| crystal | symmetry | functional | result |
|---|---|---|---|
| Ti4Ir2In5 | P2/m | r²SCAN | Ti 3d PDOS per atom integrated over occupied states 2.9; band center ε_3d − E_F of occupied Ti states -2.09 eV; Ir 5d PDOS per atom integrated over occupied states 7.9; band center ε_5d − E_F of occupied Ir states -3.67 eV; In 5s PDOS per atom integrated over occupied states 1.1; band center ε_5s − E_F of occupied In states -6.06 eV |
| rock-salt PuP | - | r²SCAN | Pu 6d PDOS per atom integrated over occupied states 2.3; Pu 5f PDOS per atom integrated over occupied states 5.3; band center ε_5f − E_F of occupied Pu states -0.77 eV; P 3p PDOS per atom integrated over occupied states 3.5; band center ε_3p − E_F of occupied P states -2.17 eV |
| IrLaSb | P-62m, #189 | r²SCAN | Sb 5s PDOS per atom integrated over occupied states 1.5; band center ε_5s − E_F of occupied Sb states -10.32 eV; Sb 5p PDOS per atom integrated over occupied states 3.3; band center ε_5p − E_F of occupied Sb states -3.94 eV |
| ZnAcSbO5 | C2/c, #15 | r²SCAN | Zn 3d PDOS per atom integrated over occupied states 9.9; VBM-referenced center of mass of the occupied Zn 3d partial DOS -4.17 eV; Ac 6d PDOS per atom integrated over occupied states 1.0; VBM-referenced center of mass of the occupied Ac 6d partial DOS -2.53 eV; Ac 5f PDOS per atom integrated over occupied states 0.4; VBM-referenced center of mass of the occupied Ac 5f partial DOS -2.12 eV |
| C3H8ClNO4 | P2_1/c, #14 | r²SCAN+rVV10 | C 2p PDOS per atom integrated over occupied states 3.0; VBM-referenced center of mass of the occupied C 2p partial DOS -2.95 eV; H 1s PDOS per atom integrated over occupied states 0.6; VBM-referenced center of mass of the occupied H 1s partial DOS -5.28 eV; O 2p PDOS per atom integrated over occupied states 4.7; VBM-referenced center of mass of the occupied O 2p partial DOS -2.58 eV |
| CrNaSe2 | R-3m, #166 | r²SCAN | Cr 3d PDOS per atom integrated over occupied states 4.7; VBM-referenced center of mass of the occupied Cr 3d partial DOS -2.07 eV; Se 4p PDOS per atom integrated over occupied states 4.8; VBM-referenced center of mass of the occupied Se 4p partial DOS -2.59 eV |
| NpCuNaCl6 | P-31c, #163 | r²SCAN+U+rVV10 | Cu 3d PDOS per atom integrated over occupied states 9.9; VBM-referenced center of mass of the occupied Cu 3d partial DOS -1.01 eV; Np 6d PDOS per atom integrated over occupied states 2.1; Np 5f PDOS per atom integrated over occupied states 3.9; VBM-referenced center of mass of the occupied Np 5f partial DOS -1.33 eV; Cl 3p PDOS per atom integrated over occupied states 5.4 |
| PdTiMg | P4/nmm, #129 | r²SCAN | Ti 3d PDOS per atom integrated over occupied states 2.9; band center ε_3d − E_F of occupied Ti states -1.38 eV; Pd 4d PDOS per atom integrated over occupied states 9.4; band center ε_4d − E_F of occupied Pd states -3.67 eV |
| TlInGa2Br8 | I-4m2 | r²SCAN+rVV10 | Tl 6s PDOS per atom integrated over occupied states 2.0; VBM-referenced center of mass of the occupied Tl 6s partial DOS -3.62 eV; Tl 6p PDOS per atom integrated over occupied states 0.8; In 5s PDOS per atom integrated over occupied states 1.9; VBM-referenced center of mass of the occupied In 5s partial DOS -1.93 eV; In 5p PDOS per atom integrated over occupied states 0.8 |
| PtNiCo2N | P4/mmm, #123 | r²SCAN | Co 3d PDOS per atom integrated over occupied states 7.5; band center ε_3d − E_F of occupied Co states -2.91 eV; Ni 3d PDOS per atom integrated over occupied states 8.7; band center ε_3d − E_F of occupied Ni states -2.28 eV; Pt 5d PDOS per atom integrated over occupied states 9.2; band center ε_5d − E_F of occupied Pt states -3.16 eV |
| RuNiHf2 | P4/mmm, #123 | r²SCAN | Hf 5d PDOS per atom integrated over occupied states 3.0; band center ε_5d − E_F of occupied Hf states -2.88 eV; Ni 3d PDOS per atom integrated over occupied states 8.8; band center ε_3d − E_F of occupied Ni states -2.52 eV; Ru 4d PDOS per atom integrated over occupied states 7.4; band center ε_4d − E_F of occupied Ru states -2.95 eV |
| Ga2Ti5Te2 | Cmce, #64 | r²SCAN | Te 5s PDOS per atom integrated over occupied states 1.7; band center ε_5s − E_F of occupied Te states -12.89 eV; Te 5p PDOS per atom integrated over occupied states 4.4; band center ε_5p − E_F of occupied Te states -4.65 eV |
| Ga11CuCo4 | P2/m, #10 | r²SCAN | Ga 4p PDOS per atom integrated over occupied states 2.1; band center ε_4p − E_F of occupied Ga states -4.30 eV |
| rock-salt TaN | - | r²SCAN | Ta 5d PDOS per atom integrated over occupied states 3.4; band center ε_5d − E_F of occupied Ta states -4.89 eV; N 2p PDOS per atom integrated over occupied states 4.2; band center ε_2p − E_F of occupied N states -7.11 eV |
| Sn3Ba2Sb | Fmmm, #69 | r²SCAN | Ba 5p PDOS per atom integrated over occupied states 6.0; band center ε_5p − E_F of occupied Ba states -14.13 eV; Sn 5s PDOS per atom integrated over occupied states 1.6; band center ε_5s − E_F of occupied Sn states -7.03 eV; Sn 5p PDOS per atom integrated over occupied states 3.0; band center ε_5p − E_F of occupied Sn states -2.40 eV |
| Pd3ZnAg4O8 | C2/m, #12 | r²SCAN | O 2p PDOS per atom integrated over occupied states 5.0; band center ε_2p − E_F of occupied O states -5.02 eV |
| ZnBaOSe | P6_3mc, #186 | r²SCAN | Se 4p PDOS per atom integrated over occupied states 5.3; VBM-referenced center of mass of the occupied Se 4p partial DOS -1.63 eV |
| Ra3Nb2O18P4 | P-1, #2 | r²SCAN | Nb 4d PDOS per atom integrated over occupied states 2.6; VBM-referenced center of mass of the occupied Nb 4d partial DOS -3.73 eV; P 3p PDOS per atom integrated over occupied states 1.0; VBM-referenced center of mass of the occupied P 3p partial DOS -4.72 eV; O 2p PDOS per atom integrated over occupied states 5.0; VBM-referenced center of mass of the occupied O 2p partial DOS -2.41 eV |
| ZnFe(PO4)2 | P21/m | r²SCAN+U | Zn 3d PDOS per atom integrated over occupied states 9.9; band center ε_3d − E_F of occupied Zn states -4.43 eV; Fe 3d PDOS per atom integrated over occupied states 5.6; band center ε_3d − E_F of occupied Fe states -5.92 eV; P 3p PDOS per atom integrated over occupied states 1.0; band center ε_3p − E_F of occupied P states -5.10 eV |
| Tc3Ba4O10 | I4/mmm, #139 | r²SCAN | Ba 5p PDOS per atom integrated over occupied states 5.9; VBM-referenced center of mass of the occupied Ba 5p partial DOS -12.04 eV; Tc 4d PDOS per atom integrated over occupied states 4.8; VBM-referenced center of mass of the occupied Tc 4d partial DOS -3.68 eV; O 2p PDOS per atom integrated over occupied states 5.1; VBM-referenced center of mass of the occupied O 2p partial DOS -3.77 eV |
| Ga2Ni3La2 | Cmcm, #63 | r²SCAN | La 5d PDOS per atom integrated over occupied states 2.3; band center ε_5d − E_F of occupied La states -2.45 eV; La 4f PDOS per atom integrated over occupied states 0.2; band center ε_4f − E_F of occupied La states -1.62 eV; Ni 3d PDOS per atom integrated over occupied states 8.9; band center ε_3d − E_F of occupied Ni states -1.82 eV |
| SnRbCsTe3 | P-1, #2 | r²SCAN+rVV10 | Sn 5p PDOS per atom integrated over occupied states 2.3; Te 5s PDOS per atom integrated over occupied states 1.8; VBM-referenced center of mass of the occupied Te 5s partial DOS -9.95 eV; Te 5p PDOS per atom integrated over occupied states 4.7; VBM-referenced center of mass of the occupied Te 5p partial DOS -1.17 eV |
| InPdCa2O6 | P2_1/c, #14 | r²SCAN | O 2p PDOS per atom integrated over occupied states 5.0; band center ε_2p − E_F of occupied O states -2.01 eV |
| Zn4Er8Ba5O21 | I4/m, #87 | r²SCAN | O 2p PDOS per atom integrated over occupied states 5.1; VBM-referenced center of mass of the occupied O 2p partial DOS -1.96 eV |
| Tl2Cu(SeO4)2·6H2O | P2_1/c, #14 | r²SCAN+U | H 1s PDOS per atom integrated over occupied states 0.4; VBM-referenced center of mass of the occupied H 1s partial DOS -7.16 eV; Se 4p PDOS per atom integrated over occupied states 1.4; VBM-referenced center of mass of the occupied Se 4p partial DOS -5.50 eV; O 2p PDOS per atom integrated over occupied states 4.9; VBM-referenced center of mass of the occupied O 2p partial DOS -3.21 eV |
| Ga3KRb | I4/mmm, #139 | r²SCAN | Ga 4p PDOS per atom integrated over occupied states 2.3; VBM-referenced center of mass of the occupied Ga 4p partial DOS -2.50 eV |
| Sn7Pd2La3 | Cmmm, #65 | r²SCAN | La 5d PDOS per atom integrated over occupied states 2.2; band center ε_5d − E_F of occupied La states -2.33 eV; La 4f PDOS per atom integrated over occupied states 0.2; band center ε_4f − E_F of occupied La states -1.34 eV; Pd 4d PDOS per atom integrated over occupied states 9.3; band center ε_4d − E_F of occupied Pd states -3.76 eV |
| Sn3(PO4)2 | C2/c | r²SCAN | O 2p PDOS per atom integrated over occupied states 5.0; VBM-referenced center of mass of the occupied O 2p partial DOS -4.02 eV |
| BaRhSb | P213 | r²SCAN+rVV10 | Sb 5p PDOS per atom integrated over occupied states 3.8; band center ε_5p − E_F of occupied Sb states -2.97 eV |
| Sr3In2Sn2 | C2/m | r²SCAN | Sn 5p PDOS per atom integrated over occupied states 3.5; band center ε_5p − E_F of occupied Sn states -1.76 eV |
| Nb9Ta2 | C2/m, #12 | r²SCAN | Ta 5d PDOS per atom integrated over occupied states 3.9; band center ε_5d − E_F of occupied Ta states -1.68 eV; Nb 4d PDOS per atom integrated over occupied states 4.3; band center ε_4d − E_F of occupied Nb states -1.64 eV |
| AuRb3Po | P6_3/m, #176 | r²SCAN+rVV10 | Rb 4p PDOS per atom integrated over occupied states 6.0; band center ε_4p − E_F of occupied Rb states -13.22 eV; Au 5d PDOS per atom integrated over occupied states 9.8; band center ε_5d − E_F of occupied Au states -4.26 eV; Po 6p PDOS per atom integrated over occupied states 5.3; band center ε_6p − E_F of occupied Po states -2.53 eV |